First-principles data

At the LDA level, a neutral vacant phosphorus site (Va_{P}) in rock-salt scandium phosphide (supercell of 32 atoms) shows an electronic density of states near the Fermi level (within about 0.4 eV) of 0.252 states/eV per atom.
At the r²SCAN level, a neutral silicon self-interstitial (Si_{i}) in La2Pt4AlSi3 (lanthanum platinum aluminum silicide) (space group C222) (supercell of 30 atoms) shows an electronic density of states near the Fermi level (within about 0.4 eV) of 0.415 states/eV per atom.
According to r²SCAN, a neutral magnesium antisite on the indium site (Mg_{In}) in Mg-In compound Mg3In (space group P63/mmc) (supercell of 24 atoms) has an electronic density of states near the Fermi level (within about 0.4 eV) of 0.396 states/eV per atom.
At the optB88-vdW level, Nb2MoWSe8 (niobium molybdenum tungsten selenide) (space group Pm) shows an electronic density of states near the Fermi level (within about 0.4 eV) of 0.416 states/eV per atom.
At the PBEsol level, Cu3SeSCl2 (space group C2) shows an electronic density of states near the Fermi level (within about 0.4 eV) of 0.823 states/eV per atom and a formation energy referenced to the I213 phases of Cu3Se2Cl2 and Cu3S2Cl2 of -0.637 meV/atom.
At the r²SCAN level, a neutral vacant sulfur site (Va_{S}) in UPS (space group P4/nmm) (supercell of 24 atoms) shows an electronic density of states near the Fermi level (within about 0.4 eV) of 0.881 states/eV per atom, a spin polarization near EF of 64.05 %, a total magnetization of the cell of 19.82 Bohr magnetons and a largest atomic spin magnetic moment of 2.384 Bohr magnetons.
At the PBEsol level, a neutral carbon interstitial defect (C_{i}) in CrSi (chromium monosilicide) (space group P4/nmm) (supercell of 32 atoms) shows an electronic density of states near the Fermi level (within about 0.4 eV) of 0.463 states/eV per atom.
At the HSE06 level, Pb substituting for Mg in MgZnGaAl2 (space group I4mm) (1 in 5) shows an electronic density of states near the Fermi level (within about 0.4 eV) of 0.214 states/eV per atom.
At the r2SCAN+SOC level, the Ca-Rh-In compound Ca3Rh8In (space group R3m) shows an electronic density of states near the Fermi level (within about 0.4 eV) of 0.935 states/eV per atom.
According to PBEsol, a neutral vacant zirconium site (Va_{Zr}) (site 1 of 3) in HfZr6N7 (hafnium zirconium nitride) (space group C2/m) (supercell of 28 atoms) has an electronic density of states near the Fermi level (within about 0.4 eV) of 0.282 states/eV per atom.
According to HSEsol, a neutral Ta interstitial in Hf2TaMoSi2 (space group Pmc21) (24-atom cell) has an electronic density of states near the Fermi level (within about 0.4 eV) of 0.265 states/eV per atom.
According to r²SCAN, gallium replacing platinum (Ga_{Pt}) (site 3 of 3) in Co-Pt-Ni compound CoPt3Ni4 (space group Cm) (1 out of 12) has an electronic density of states near the Fermi level (within about 0.4 eV) of 0.925 states/eV per atom, a spin polarization near EF of -64.23 %, a total magnetization of the cell of 23.36 Bohr magnetons and a largest atomic spin magnetic moment of 2.118 Bohr magnetons.
At the HSE12s level, a neutral ruthenium antisite on the aluminum site (Ru_{Al}) (next to 4 Rh and 4 Ru) in Ru-Rh-Co-Al compound Ru2Rh3CoAl6 (space group I4/mmm) (supercell of 24 atoms) shows an electronic density of states near the Fermi level (within about 0.4 eV) of 0.228 states/eV per atom, a spin polarization near EF of -0.02 % and a largest atomic spin magnetic moment of 1.968 Bohr magnetons.
At the r2SCAN+SOC level, a neutral vacant iridium site (Va_{Ir}) in Mo-Ir-Cu compound Mo6IrCu (space group Pm-3) (supercell of 32 atoms) shows an electronic density of states near the Fermi level (within about 0.4 eV) of 0.885 states/eV per atom.
At the r2SCAN+SOC level, Ga substituting for Zn (site 2 of 2) in BaPdZn2 (space group R3m) (1 in 16) shows an electronic density of states near the Fermi level (within about 0.4 eV) of 0.521 states/eV per atom.
According to PBEsol, a neutral Ca-on-Sn antisite (site 3 of 3) in Ca2IrSn8 (space group P4/mmm) (33-atom cell) has an electronic density of states near the Fermi level (within about 0.4 eV) of 0.420 states/eV per atom.
At the WC level, mercury replacing gallium (Hg_{Ga}) in GaTi4SiC2 (space group P-6m2) (1 out of 4) shows an electronic density of states near the Fermi level (within about 0.4 eV) of 0.395 states/eV per atom.
According to PBEsol, Mn substituting for Bi in Mg4Ag5Bi (space group P4/mmm) (1 in 4) (remark: doubtful) has an electronic density of states near the Fermi level (within about 0.4 eV) of 0.282 states/eV per atom.
According to rev-vdW-DF2, HfSnS3Te (space group Cm) has an electronic density of states near the Fermi level (within about 0.4 eV) of 0.112 states/eV per atom.
According to HSE06, a neutral Mo vacancy (site 3 of 4) in Mo5Cr3N8 (space group Pmm2) (32-atom cell) has an electronic density of states near the Fermi level (within about 0.4 eV) of 0.316 states/eV per atom.
At the WC+SOC level, Pt3Al (space group I4/mcm) shows an electronic density of states near the Fermi level (within about 0.4 eV) of 0.527 states/eV per atom.
At the HISS level, the Mg-In compound MgIn7 (space group Fm-3m) (remark: doubtful) shows an electronic density of states near the Fermi level (within about 0.4 eV) of 0.456 states/eV per atom.
At the HSE12 level, zirconium replacing niobium (Zr_{Nb}) in L12 Ru3Nb (doped with 25% zirconium) shows an electronic density of states near the Fermi level (within about 0.4 eV) of 0.758 states/eV per atom.
At the r²SCAN level, the Nb-Rh compound NbRh (space group P4/mmm) shows an electronic density of states near the Fermi level (within about 0.4 eV) of 0.815 states/eV per atom.
At the MS-PBEl level, Hf3Ti3Al2 (space group Pmm2) shows an electronic density of states near the Fermi level (within about 0.4 eV) of 0.911 states/eV per atom.
According to BEEF-vdW, selenium replacing oxygen (Se_{O}) in MgSc2ZrO (magnesium scandium zirconium oxide) (space group P2/m) (1 out of 6) has an electronic density of states near the Fermi level (within about 0.4 eV) of 0.720 states/eV per atom.
According to HSE06, Sr3Mg2In9 (space group C2/m) has an electronic density of states near the Fermi level (within about 0.4 eV) of 0.343 states/eV per atom.
According to PBEsol, a neutral vacant aluminum site (Va_{Al}) in Ni3Al (trinickel aluminide) (space group P63/mmc) (supercell of 24 atoms) has an electronic density of states near the Fermi level (within about 0.4 eV) of 1.101 states/eV per atom, a spin polarization near EF of -32.72 %, a total magnetization of the cell of 5.33 Bohr magnetons and a largest atomic spin magnetic moment of 0.358 Bohr magnetons.
At the HSE06 level, ruthenium replacing iridium (Ru_{Ir}) in Mo-Ir-Al compound MoIr2Al (space group P4/mmm) (1 out of 16) shows an electronic density of states near the Fermi level (within about 0.4 eV) of 0.223 states/eV per atom.
At the PBEsol level, the Cr-Pt compound CrPt (space group P4/mmm) (remark: not the ground state) shows an electronic density of states near the Fermi level (within about 0.4 eV) of 1.163 states/eV per atom, a spin polarization near EF of 24.28 % and a largest atomic spin magnetic moment of 0.757 Bohr magnetons. Experiment gives CrPt (CuAuI type, P4/mmm) an ordered moment of 2.24 μB (for Cr, 300 K, atomically ordered).
According to HSE06, a neutral vacant rhodium site (Va_{Rh}) in La-Rh-Zn compound La2Rh3Zn (space group R-3m) (supercell of 24 atoms) has an electronic density of states near the Fermi level (within about 0.4 eV) of 0.379 states/eV per atom.
At the HSE06 level, Ti2CoPd (space group Cmmm) shows an electronic density of states near the Fermi level (within about 0.4 eV) of 0.778 states/eV per atom.